Within transition-state theory on optB88-vdW//r2SCAN+rVV10, MoCl5 adsorbed on a full inhibitor layer of acetylacetone (enol) (bound by Hacac + OH* → C5H7O2* + H2O; 3.6 per nm²), less one molecule per cell, on amorphous Al2O3 surface with an OH density of 7.2 nm⁻² (1.11 nm² surface unit cell, gas-phase pressure of 10 Pa) (remark: not checked against measurements; a better pose may have been missed; one patch of a glass that a learned potential made; the adsorbed precursor has a lower state, perhaps behind a barrier; the slab has a lower form; with estimated vibrations) is found to have a log10 θeq of the intact molecule at 400 °C, neglecting reactions of -6.7. HfCl4 adsorbed on a full inhibitor layer of methanesulfonic acid (bound by MeSO3H + OH* → CH3SO3* + H2O; 3.4 per nm²) on amorphous SiO2 surface with an OH density of 4.1 nm⁻² (1.45 nm² surface unit cell, gas-phase pressure of 10 Pa) was studied in transition-state theory on ωB97M-V//r2SCAN+rVV10 (remark: not checked against measurements; one patch of a glass that a learned potential made; the slab has a lower form; with estimated vibrations), where its log10 θeq of the intact molecule at 250 °C, neglecting reactions equals -0.6. Within transition-state theory on r2SCAN+rVV10, HfCl4 adsorbed on a full inhibitor layer of 2,2,6,6-tetramethyl-3,5-heptanedione (enol) (bound by Hthd → C11H19O2* + ½ H2; 1.3 per nm²) on bare W(110) (1.48 nm² cell, gas at 10 Pa) (remark: not checked against measurements; it binds more strongly between the inhibitors; rates may be too high at low temperature; with estimated vibrations) is found to have a log10 θeq of the intact molecule at 250 °C, neglecting reactions of -8.1. Trichloro(cyclopentadienyl)hafnium adsorbed on a full inhibitor layer of acetic acid (bound by AcOH + NH2* → C2H3O2* + NH3; 4.3 per nm²), less one molecule per cell, on amorphous Si3N4 with 4.3×10¹⁴ cm⁻² NH2 and 4.3×10¹⁴ cm⁻² NH (1.16 nm² surface unit cell, gas-phase pressure of 10 Pa) was studied in transition-state theory on rev-vdW-DF2//r2SCAN+rVV10 (remark: not checked against measurements; one patch of a glass that a learned potential made; the slab has a lower form; with estimated vibrations), where its log10 θeq of the intact molecule at 250 °C, neglecting reactions equals -4.1. Bis(cyclopentadienyl)cobalt adsorbed on a full inhibitor layer of aniline (bound by aniline → C6H6N* + ½ H2; 5.4 per nm²) on bare Cu(111) surface (1.48 nm² surface unit cell, gas-phase pressure of 10 Pa) was studied in transition-state theory on rev-vdW-DF2//r2SCAN+rVV10 (remark: not checked against measurements; with estimated vibrations), where its log10 θeq of the intact molecule at 250 °C, neglecting reactions equals -7.4. Tetrakis(dimethylamido)hafnium adsorbed on a full inhibitor layer of butanethiol (bound by BuSH → C4H9S* + ½ H2; 5.6 per nm²), less one molecule per cell, on clean (100) surface of TiN (1.78 nm² surface unit cell, gas-phase pressure of 10 Pa) was studied in transition-state theory on r2SCAN+rVV10 (remark: not checked against measurements; its electronic state is in doubt; the reference layer relaxed to a lower form; with estimated vibrations), where its log10 θeq of the intact molecule at 250 °C, neglecting reactions equals -10.0. Within transition-state theory on r2SCAN+rVV10, tetrakis(tert-butoxo)hafnium adsorbed on a full inhibitor layer of butanal (bound by butanal → C4H7O* + ½ H2; 3.8 per nm²) on bare Ru(0001) surface (1.57 nm² surface unit cell, gas-phase pressure of 10 Pa) (remark: not checked against measurements; with estimated vibrations) is found to have a log10 θeq of the intact molecule at 250 °C, neglecting reactions of -7.2. HfCl4 adsorbed on a full inhibitor layer of CF3COOH (bound by CF3COOH + OH* → C2O2F3* + H2O; 4.2 per nm²), less one molecule per cell, on amorphous HfO2 surface with an OH density of 6.7 nm⁻² (1.19 nm² surface unit cell, gas-phase pressure of 10 Pa) was studied in transition-state theory on HSE06-D3(BJ)//r2SCAN+rVV10 (remark: not checked against measurements; one patch of a glass that a learned potential made; with estimated vibrations), where its log10 θeq of the intact molecule at 250 °C, neglecting reactions equals -6.7. TaCl5 adsorbed on a full inhibitor layer of aniline (bound by aniline → C6H6N* + ½ H2; 2.6 per nm²) on bare Mo(110) surface (1.54 nm² surface unit cell, gas-phase pressure of 10 Pa) was studied in transition-state theory on optB88-vdW//r2SCAN+rVV10 (remark: not checked against measurements; with estimated vibrations), where its log10 θeq of the intact molecule at 400 °C, neglecting reactions equals -6.9.